Computed values

Task: estimate the r2SCAN result for Li2Pd3Ge (P-3m1).
Answer: mean Bader charge (Li) 0.85 e, mean Bader charge (Pd) -0.65 e and mean Bader charge (Ge) 0.25 e

Task: estimate the r2SCAN result for KTl (Cmce).
Answer: mean Bader charge (K) 0.71 e and mean Bader charge (Tl) -0.71 e

Q: What does r2SCAN give for MgP (P42/mnm)?
A: The mean Bader charge (Mg) is 1.61 e and the mean Bader charge (P) is -1.61 e.

Q: What does r2SCAN+rVV10 give for monoclinic Br6 Er1 K2 Na1 (No. 14)?
A: The mean Bader charge (K) is 0.86 e, the mean Bader charge (Na) is 0.88 e, the mean Bader charge (Er) is 2.04 e and the mean Bader charge (Br) is -0.77 e.

Task: estimate the r2SCAN result for rhombohedral Al9 Mg2 Y1 (No. 166).
Answer: mean Bader charge (Y) 1.51 e, mean Bader charge (Mg) 1.53 e and mean Bader charge (Al) -0.51 e

Task: estimate the r2SCAN+rVV10 result for Sn4TeSe4 (I4/m).
Answer: mean Bader charge (Sn) 0.96 e, mean Bader charge (Te) -0.58 e and mean Bader charge (Se) -0.81 e

Q: What does r2SCAN give for orthorhombic Ag1 O4 Pd1 Rh1 (No. 74)?
A: The mean Bader charge (Ag) is 0.77 e, the mean Bader charge (Pd) is 1.38 e, the mean Bader charge (Rh) is 1.40 e and the mean Bader charge (O) is -0.89 e.

Q: What does r2SCAN give for tetragonal Ba3 F12 Sc2 (No. 127)?
A: The mean Bader charge (Ba) is 1.75 e, the mean Bader charge (Sc) is 2.24 e and the mean Bader charge (F) is -0.81 e.